Computed values

Crystal & Space group & System & Functional & Unoccupied surface-state position below the conduction band edge [eV] & Average surface stress (fxx + fyy)/2 (positive in tension) [N/m] \\
\hline
YNb3S6 & P63/mcm & (0001) surface, ending in half a plane of Y over 3 S & r²SCAN & 0.53 & -0.1 \\